compound & theory & surface energy σ [J/m2] \\
\hline
cubic perovskite barium ruthenium trioxide(221) surface & r²SCAN & 1.2 \\